Crystal, Space group, Method, Remark, Magnetization M [μB per atom]
rhombohedral C2 K1 N4 Ti1, R-3m, r²SCAN, the magnetic order is undecided, 0.12
monoclinic Al1 Cl4 O2 W1, C2/m, r²SCAN, -, 0.00
tetragonal Fe1 Ge1 Si1, P4/nmm, r²SCAN, -, 0.00
trigonal C3 Sb4, P-3m1, r2SCAN+rVV10, -, 0.00